Crystal	Symmetry	Theory	Computed minimum direct energy gap [eV]	Computed E_g^SOC [eV]
Zr2ON2	P1	HSE06	2.77	2.75